DFT results

Compound  Method  Remark  Lowest hopping diffusion barrier [eV]
lone W adatom on the Mg-alloyed Al(111) surface, with Mg in 25% of top-layer sites  r2SCAN+rVV10  not checked against measurements; the adatom is metastable, as it's lower once it enters or rearranges the surface; functionals disagree on its spin; the added element's arrangement is assumed  0.562